Calculated properties

Al substituting for Zn (12-fold site) in Ag5Zn8 (I-43m) (1 in 16) was studied in DFT-LDA (remark: doubtful: it includes the strain energy of another functional's geometry), where its substitution energy E_sub equals -0.21 eV. In replacing Si (In_Si) in ordered MgGe0.5Si0.5O3 (R3) (substitution level 1/4) was studied in PBE+D3(BJ) (remark: doubtful: it includes the strain energy of another functional's geometry), where its substitution energy E_sub equals 6.30 eV.